{"compound": "rhombohedral IrBa3NaO6", "space_group": "#167", "method": "vdW-DF2", "D(E) averaged from about 0.4 eV below to about 0.4 eV above EF [states/eV per atom]": 0.410, "spin polarization around the Fermi energy [%]": -60.41, "largest atomic spin magnetic moment [μB]": 1.022}
{"compound": "orthorhombic Sc5SbSe4 (010) surface", "space_group": "#71", "system": "film 9.7 angstroms in thickness", "method": "r2SCAN meta-GGA", "surface energy per unit area [J/m²]": 0.93}
{"compound": "rhombohedral SnGe8C (11-20) surface", "space_group": "#160", "system": "film 5.9 angstroms in thickness", "method": "HSE06 hybrid DFT", "calculated E_gap [eV]": 0.00}
{"compound": "monoclinic GaCuV2 (010) surface", "space_group": "#11", "system": "film 9.4 angstroms in thickness", "method": "HSE06 hybrid DFT", "calculated E_gap [eV]": 0.00}
{"compound": "cubic CrLaCl6", "space_group": "#225", "method": "HSE06 hybrid DFT", "cell volume per atom [Å³/atom]": 33.5}
{"compound": "monoclinic Sn2PtLa", "space_group": "#11", "system": "potassium at the lanthanum position (15-fold site), 1/8 substitution", "method": "r2SCAN+SOC", "remark": "doubtful: it includes the strain energy of another functional's geometry", "energy of substitution [eV]": 2.20}
{"compound": "orthorhombic GaCuZr (010) surface", "space_group": "#62", "system": "film 8.3 angstroms in thickness", "method": "r2SCAN meta-GGA", "electron work function [eV]": 4.32}
{"compound": "cubic Mg2C", "space_group": "#225", "system": "germanium at the magnesium position, 1/32 substitution", "method": "optPBE-vdW", "calculated E_LUMO − E_HOMO [eV]": 0.000}
{"compound": "Ba2AgCu", "space_group": "R3m", "system": "(11-20) surface, 6.9 Å film", "method": "r2SCAN+SOC", "remark": "doubtful: it includes the strain energy of another functional's geometry", "surface energy per unit area [J/m²]": 0.52}
{"compound": "trigonal Bi2SmLi3", "space_group": "#164", "method": "SevenNet-0 (machine-learned potential)", "formation energy [eV/atom]": -0.69}
{"compound": "BaPtAl6", "space_group": "P4/mmm", "system": "neutral Pt interstitial, 32-atom cell, from the pure elements", "method": "rSCAN", "remark": "doubtful: it includes the strain energy of another functional's geometry", "defect formation energy [eV]": -0.80}
{"compound": "orthorhombic Al3Cu2NiZrSc2", "space_group": "#38", "method": "HSE06 hybrid DFT", "cell volume per atom [Å³/atom]": 16.3}